We ran r2SCAN+rVV10 on beta-P₄S₅ (remark: the crystal is unstable) and found that its −ΔE_rxn for O₂ uptake is 6.14 eV per molecule.